C in Fd-3m, Ir on C's site, charge -1, no free-carrier scattering, 1e20 defects/cm³ by PBEsol (partly with r2SCAN force constants) + T-matrix and Boltzmann transport (remark: the same calculation in r2SCAN missed its lab check on dopants that give free carriers; from a small supercell, whose images affect the defect strongly; the force constants are rough) -> avg. phonon-defect scattering rate (ΔIFC only, f = 4 THz) 1.9 ns⁻¹, avg. phonon-defect scattering rate (ΔIFC only, f = 6 THz) 12 ns⁻¹, avg. phonon-defect scattering rate (ΔIFC only, f = 8 THz) 61 ns⁻¹, avg. phonon-defect scattering rate (ΔIFC only, f = 12 THz) 270 ns⁻¹, avg. phonon-defect scattering rate (ΔIFC only, f = 16 THz) 180 ns⁻¹, avg. phonon-defect scattering rate (ΔIFC only, f = 24 THz) 100 ns⁻¹
ZnInGaO4 in No. 160, Cr(Zn), modeled as ordered, net defect charge +2 e, 2S = 2, defects at 1 × 10²⁶ m⁻³, scattering by free carriers omitted by PBEsol (partly with r2SCAN force constants) + T-matrix and Boltzmann transport (remark: the same calculation in r2SCAN missed its lab check on dopants that give free carriers; the defect's scattering is probably a little low; leaves out scattering by the defect's spin or reorientation; the real, disordered material conducts heat much less well) -> avg. phonon-defect scattering rate (ΔIFC only, f = 0.5 THz) 0.018 ns⁻¹, avg. phonon-defect scattering rate (ΔIFC only, f = 1.5 THz) 3.6 ns⁻¹, avg. phonon-defect scattering rate (ΔIFC only, f = 3 THz) 40 ns⁻¹